First-principles data

Fe2VO5 [C2/c] was studied in r²SCAN+U, where its lowest optical phonon frequency ω_opt(Γ) equals 152 cm-1.
InSbSe3 [Pnma] was studied in r²SCAN+rVV10, where its lowest optical phonon frequency ω_opt(Γ) equals 20 cm-1, its highest Γ-point phonon frequency including LO–TO splitting equals 223 cm-1 and its average frequency of the IR-active modes equals 64 cm-1.
Within r²SCAN+rVV10, Rb5CuAs2 [P6_3/mmc] is found to have a lowest optical phonon frequency ω_opt(Γ) of -6 cm-1 and a highest Γ-point phonon frequency including LO–TO splitting of 279 cm-1.
Gd2CuTiO6 [Pmc2_1] was studied in r²SCAN+U, where its lowest optical phonon frequency ω_opt(Γ) equals 57 cm-1.
Within r²SCAN+rVV10, NaInSe2 [R-3m] is found to have a lowest optical phonon frequency ω_opt(Γ) of 99 cm-1 and a highest Γ-point phonon frequency including LO–TO splitting of 229 cm-1.
Within r²SCAN+U, CoSnTa2O8 [Cmmm] is found to have a lowest optical phonon frequency ω_opt(Γ) of 39 cm-1.
ZrMo4O14 [P-1] was studied in r²SCAN+rVV10, where its lowest optical phonon frequency ω_opt(Γ) equals 36 cm-1, its highest Γ-point phonon frequency including LO–TO splitting equals 1003 cm-1 and its total (electronic + ionic) dielectric constant normal to the layers equals 25.02.
Within r²SCAN+rVV10, GeS2 [C2/c] is found to have a lowest optical phonon frequency ω_opt(Γ) of 32 cm-1, a highest Γ-point phonon frequency including LO–TO splitting of 444 cm-1 and a max. principal static dielectric constant εs of 7.0.
Within r²SCAN+rVV10, Ge5S18 [P2] is found to have a lowest optical phonon frequency ω_opt(Γ) of 33 cm-1, a highest Γ-point phonon frequency including LO–TO splitting of 485 cm-1 and a max. principal static dielectric constant εs of 7.5.
Within DFT (r2SCAN), YTiRuO6 [P1] is found to have a lowest optical phonon frequency ω_opt(Γ) of 105 cm-1.
Within r²SCAN+U, wolframite-type FeVO4 is found to have a lowest optical phonon frequency ω_opt(Γ) of 118 cm-1.
InSi2P [Pmm2] was studied in r²SCAN+rVV10, where its lowest optical phonon frequency ω_opt(Γ) equals 57 cm-1, its highest Γ-point phonon frequency including LO–TO splitting equals 493 cm-1 and its polar coupling factor 1/ε(∞) − 1/ε(0) equals 0.0106.
FeAl(BO3)2 [R-3] was studied in r²SCAN+U, where its lowest optical phonon frequency ω_opt(Γ) equals 251 cm-1.
Cu3Nb2O8 [P-1] was studied in r²SCAN+U, where its lowest optical phonon frequency ω_opt(Γ) equals 106 cm-1.
Na6Cu3Ti2GeO12 [P-1] was studied in r²SCAN+U, where its lowest optical phonon frequency ω_opt(Γ) equals 76 cm-1.
CaFeF5 [C2/c] was studied in r²SCAN+U, where its lowest optical phonon frequency ω_opt(Γ) equals 43 cm-1.
Within DFT (r2SCAN), Ti3Ru2O11 [C2/c] is found to have a lowest optical phonon frequency ω_opt(Γ) of 71 cm-1.
Within r²SCAN+U, Gd2CuMnO6 [P2_1/m] is found to have a lowest optical phonon frequency ω_opt(Γ) of 88 cm-1.
Within r²SCAN+rVV10, Cd3SeS2 [Fdd2] is found to have a lowest optical phonon frequency ω_opt(Γ) of 30 cm-1, a highest Γ-point phonon frequency including LO–TO splitting of 297 cm-1 and an average frequency of the IR-active modes of 204 cm-1.
Li6Mg3CrGe2O12 [P1] was studied in r²SCAN+U, where its lowest optical phonon frequency ω_opt(Γ) equals 104 cm-1.
tetrahedral LiFeO2 was studied in r²SCAN+U, where its lowest optical phonon frequency ω_opt(Γ) equals 131 cm-1.
Within r²SCAN+U, CrO(OH) [Pmn21] is found to have a lowest optical phonon frequency ω_opt(Γ) of 223 cm-1.
Within r²SCAN+rVV10, Pb7Sb2F20 [C2/m] is found to have a lowest optical phonon frequency ω_opt(Γ) of 23 cm-1, a highest Γ-point phonon frequency including LO–TO splitting of 534 cm-1 and a total (electronic + ionic) dielectric constant normal to the layers of 21.04.
BaSr3Mn4O12 [P-3m1] was studied in r²SCAN+U, where its lowest optical phonon frequency ω_opt(Γ) equals -17 cm-1.